We ran r2SCAN on Ba2MgS2Cl2 (I4/mmm, tetragonal) and found that its lowest optical phonon at the zone centre (negative if imaginary) is 49.79 cm⁻¹, its mean electronic relative permittivity is 3.727 and its long-wavelength refractive index (mean over directions) is 1.931.

When InGa2As3 (Cmc2_1, orthorhombic) is calculated with PBEsol, the lowest optical phonon at the zone centre (negative if imaginary) is 38.55 cm⁻¹, the mean lattice thermal conductivity at 300 K is 14.61 W/(m K) and the mean lattice thermal conductivity at 300 K with a single isotope of each element is 14.69 W/(m K).

When CoPdAgIn (Pmmm, orthorhombic) (using the PtPdAgIn cell parameters) is calculated with PBEsol, the lowest optical phonon at the zone centre (negative if imaginary) is 65.13 cm⁻¹.

We ran PET-OMat-S (machine-learned potential) on ordered CaAuAs0.25P0.75 (Imm2, orthorhombic) and found that its lowest optical phonon at the zone centre (negative if imaginary) is 35.38 cm⁻¹.

We ran GFN1-xTB (tight binding) on ordered In0.6Al0.4P0.6As0.4 (R3m, rhombohedral) (under 1.5 GPa pressure) and found that its lowest optical phonon at the zone centre (negative if imaginary) is 16.38 cm⁻¹.

When ZrCoNiSi2 (I-4m2, tetragonal) is calculated with HSE06, the lowest optical phonon at the zone centre (negative if imaginary) is 166.9 cm⁻¹.

When Hf3S3SeTe2 (P31m, trigonal) is calculated with r2SCAN+D3(BJ), the lowest optical phonon at the zone centre (negative if imaginary) is 62.26 cm⁻¹.

We ran MACE-MPA-0 (machine-learned potential) on Zr3V2NbN6 (P3m1, trigonal) and found that its lowest optical phonon at the zone centre (negative if imaginary) is 77.67 cm⁻¹.